DFT results

Q: What does r2SCAN+rVV10 give for a capacitor at V = 0 (film: wurtzite Al₀.₆₇Sc₀.₃₃N (0001), both electrodes: TiN (111) with Ti termination) (8 cation planes thick, ordered alloy with zigzag chains of the rarer cation, rock-salt TiN strained to fit the film, abrupt single-domain model, with 1 N removed and 1 O added for each outermost cation at its top interface, polarized toward the top interface, at the interface that the polarization points away from) (remark: not checked against measurements; the electrode is strained by up to 5.6%)?
A: The areal number density of film N to electrode Ti contacts is 25.3 per nm², the minimum N(film)–Ti(electrode) interatomic distance d_min is 2.26 Å, the mean interfacial bond length between film N and electrode Ti is 2.32 Å, the areal number density of film Al to electrode Ti contacts is 14.5 per nm², the minimum Al(film)–Ti(electrode) interatomic distance d_min is 2.62 Å and the mean interfacial bond length between film Al and electrode Ti is 2.86 Å.